We ran DFT-r2SCAN on the (Sn_Si–Cu_i) defect complex in quartz (silica) (P3221) (charge state +1) (remark: such values missed their lab check) and found that its initial-state O 1s binding-energy shift from the perfect crystal (one atom 1.2 Å from the defect's centre) is 1.89 eV, its initial-state O 1s binding-energy shift from the perfect crystal (one atom 1.7 Å from the defect's centre) is 1.14 eV, its initial-state Si 2p binding-energy shift from the perfect crystal (one atom 2.8 Å from the defect's centre) is 0.95 eV, its initial-state O 1s binding-energy shift from the perfect crystal (one atom 2.8 Å from the defect's centre) is 1.01 eV, its initial-state Si 2p binding-energy shift from the perfect crystal (one atom 3.0 Å from the defect's centre) is 0.69 eV and its initial-state O 1s binding-energy shift from the perfect crystal (one atom 3.1 Å from the defect's centre) is 1.03 eV.
We ran DFT-r2SCAN on the (V_O–V_O) defect complex in HZO (Pc) (polar orthorhombic polymorph, (001) planes occupied alternately by hafnium and zirconium, defect of net charge 0 at the oxygen position 2.12 to 2.24 Å from 2 Hf and 2.15 to 2.26 Å from 2 Zr) (remark: such values missed their lab check) and found that its initial-state O 1s binding-energy shift from the perfect crystal (one atom 3.5 Å from the defect's centre) is 0.09 eV and its initial-state O 1s binding-energy shift from the perfect crystal (mean over 3 atoms 3.9 Å from the defect's centre) is 0.07 eV.
When In on Zn's site in InGaZnO4 (P2/m) (Ga and Zn ordered in rows, charge +1) is calculated with DFT-r2SCAN (remark: such values missed their lab check), the initial-state O 1s binding-energy shift from the perfect crystal (mean over 4 atoms 2.1 Å from the defect's centre) is 0.66 eV and the initial-state O 1s binding-energy shift from the perfect crystal (one atom 2.2 Å from the defect's centre) is 0.92 eV.
We ran DFT-r2SCAN on the point defect P_In in bixbyite indium oxide (Ia-3) (In site (6 × O, 2.13–2.23 Å), q = +2) (remark: such values missed their lab check) and found that its initial-state O 1s binding-energy shift from the perfect crystal (mean over 2 atoms 1.6 Å from the defect's centre, the lower in value of 2 sorts there) is 1.16 eV, its initial-state O 1s binding-energy shift from the perfect crystal (mean over 2 atoms 1.6 Å from the defect's centre, the higher in value of 2 sorts there) is 1.64 eV, its initial-state O 1s binding-energy shift from the perfect crystal (mean over 2 atoms 2.8 Å from the defect's centre) is 0.01 eV and its initial-state O 1s binding-energy shift from the perfect crystal (mean over 2 atoms 4.3 Å from the defect's centre) is 0.94 eV.
When Ru on Hf's site in monoclinic HfO2 (P21/c) (charge -2) is calculated with DFT-r2SCAN (remark: such values missed their lab check), the initial-state O 1s binding-energy shift from the perfect crystal (one atom 2.9 Å from the defect's centre) is -1.09 eV, the initial-state O 1s binding-energy shift from the perfect crystal (one atom 3.4 Å from the defect's centre) is -0.35 eV and the initial-state O 1s binding-energy shift from the perfect crystal (one atom 3.6 Å from the defect's centre) is -0.38 eV.
We ran DFT-r2SCAN on the (Zr_Al–H_i) defect complex in α-alumina (charge state 0) (remark: such values missed their lab check) and found that its initial-state O 1s binding-energy shift from the perfect crystal (mean over 3 atoms 1.9 Å from the defect's centre) is 0.18 eV, its initial-state O 1s binding-energy shift from the perfect crystal (mean over 3 atoms 2.7 Å from the defect's centre) is -0.06 eV, its initial-state O 1s binding-energy shift from the perfect crystal (mean over 3 atoms 2.9 Å from the defect's centre) is 0.11 eV and its initial-state O 1s binding-energy shift from the perfect crystal (mean over 3 atoms 3.1 Å from the defect's centre) is 0.16 eV.
We ran DFT-r2SCAN on the (C_O–F_O) defect complex in monoclinic gallium oxide (charge state -1, at two O sites coordinated by 4 Ga at 1.87–2.07 Å and 3 Ga at 1.84–1.94 Å, respectively) (remark: such values missed their lab check) and found that its initial-state O 1s binding-energy shift from the perfect crystal (mean over 2 atoms 2.6 Å from the defect's centre) is -1.05 eV, its initial-state O 1s binding-energy shift from the perfect crystal (mean over 2 atoms 2.7 Å from the defect's centre) is -0.55 eV, its initial-state O 1s binding-energy shift from the perfect crystal (mean over 2 atoms 3.7 Å from the defect's centre) is -0.02 eV, its initial-state O 1s binding-energy shift from the perfect crystal (mean over 2 atoms 3.8 Å from the defect's centre) is -0.29 eV, its initial-state O 1s binding-energy shift from the perfect crystal (mean over 2 atoms 3.9 Å from the defect's centre) is -0.58 eV and its initial-state O 1s binding-energy shift from the perfect crystal (one atom 4.3 Å from the defect's centre) is -0.08 eV.
We ran DFT-r2SCAN on the point defect Bi_Zr in monoclinic zirconia (charge state +1) (remark: such values missed their lab check) and found that its initial-state O 1s binding-energy shift from the perfect crystal (one atom 4.5 Å from the defect's centre) is 0.24 eV.